Computed values

| Compound | Space group | Case | Functional | Remark | Result |
|---|---|---|---|---|---|
| Pt3Au2Cu | P-3m1 | - | EAM (force field) | - | bulk modulus 205 GPa |
| LuNbS4 | I41/a | - | r²SCAN+D3(BJ)-ATM | doubtful | mean clamped-ion dielectric constant 9.075; static refractive index n(0) averaged over directions 3.013 |
| PdNiCuIn | I-4m2 | - | HSE06 | - | mean density of states in a window of roughly ±0.2 eV centred on EF 0.221 states/eV per atom; mean Fermi speed 11.13 10⁵ m/s |
| Ti2VSn | P4/mmm | on the lattice of Ti2TaSn | r2SCAN | - | average nearest-neighbour interatomic distance 2.821 angstrom; ⟨dNN⟩ (V site, 14-fold coordination) 3.012 angstrom |